We ran DFT (r2SCAN) on the helium interstitial in N1 Ti2 (space group P4_2/mnm) (at 1 bar He, assuming no compound formation) (remark: not checked against measurements) and found that its log10 of the helium solubility (atoms per host atom) at 100 °C is -48.5, its log10 of the helium solubility (atoms per host atom) at 400 °C is -29.4 and its log10 of the helium solubility (atoms per host atom) at 800 °C is -20.5.